Calculated properties

Task: estimate the r2SCAN result for In2Ta2NbS6 in R32.
Answer: incompressibility 33 GPa